Simulation summary

formula & system & theory & remark & log10 of the uptake rate on Mo(110) over that on TiO2 (250 °C) \\
\hline
clean Mo(110) compared with amorphous TiO$_{2}$ with an OH density of 4.1 nm⁻² & initial uptake of MoO2Cl2 after the inhibitor butylphosphonic acid (100 Pa; a full layer wherever it stays), under 10 Pa of precursor & transition-state theory on r2SCAN+rVV10 (no better than guessing on published processes) & this method missed its lab check on sticking probabilities; first steps on ideal surfaces, not a film's selectivity; one patch of a glass that a learned potential made; this approach missed its lab check on selectivity & -17.5 \\